orthorhombic B$_4$Mn$_2$W (Immm) was studied in r2SCAN, where its cell volume per atom equals 9 A^3/atom.
Within r2SCAN, the orthorhombic CV$_3$(1 3 1) surface (Cmcm) is found to have a surface energy γ of 3.0 J/m².
Within r2SCAN+rVV10, hexagonal AsCaCu (P6$_3$/mmc) is found to have a shear modulus of elasticity of 52 GPa and a Young's modulus of 125 GPa.
α-GaGeTe was studied in r2SCAN+rVV10, where its volumetric mass density equals 5.38 g/cm3, its energy relative to the most stable decomposition products equals -3 meV per atom and its cohesive energy per atom equals 3.47 eV/atom. As measured, it has a density of 5.46 g/cm³ (rhombohedral, calculated from lattice parameters, X-ray).